Simulation summary

We ran rev-vdW-DF2 on the elementary step Ni(NO)* + * → Ni* + NO* on NiSi(111) (Ni/Si termination) (remark: the surface itself rearranges) and found that its Ni-N bond length in the transition state (breaking bond) is 2.11 Å, its ν_imag of the transition state (magnitude, slab frozen) is 80 cm^-1, its Bader charge on the adsorbate in the transition state (net) is -2.06 e and its zero-point energy correction to the forward activation energy is -0.03 eV.